| formula | space group | system | functional | result |
|---|---|---|---|---|
| Hf5Zr2N2 | C2/m | (401) surface | r²SCAN | workfunction 3.65 eV |
| Fe3Co4 | I4/mmm | (110) surface | r²SCAN | r2SCAN E_ads(H₂, molecular) -0.13 eV |
| pyrochlore V₂Lu₂O₇ (110) surface | Fd3̄m, no. 227 | - | r2SCAN+U | E_surf 1.28 J/m2 |
| MoTa₄As₄ (110) surface | I4/m, no. 87 | - | GGA-PBEsol | workfunction 3.86 eV |
| Cd₅OS₄ (312) surface | I4̄, no. 82 | - | r2SCAN+rVV10 | E_vac − E_VBM (semilocal DFT) 6.24 eV; semi-local DFT electron affinity (EA) 5.12 eV |
| CsCaCo4P4 | P4/mmm | no spin | r²SCAN | enthalpy of formation -0.69 eV/atom |
| Ni8Co3Sn(PO4)8 | P1 | - | r2SCAN+U | shear modulus 45 GPa; Young modulus 118 GPa |
| SnZr₃N₂ (101̄0) surface | P6₃/mmc, no. 194 | - | RPBE | non-dissociative N₂ adsorption energy with the RPBE functional -0.57 eV |
| β-GaLiO₂ | - | - | HSE | enthalpy of formation -2.11 eV/atom |
| zinc-blende BePo | - | - | HSE | calculated band-gap energy 2.21 eV |
| AlYSe₃ | Pm, no. 6 | - | HSE | calculated minimum direct band gap 2.45 eV |
| AlGa₂InO₆ | P1̄, no. 2 | - | DD-RSH-CAM with spin-orbit coupling | calculated band-gap energy 5.77 eV |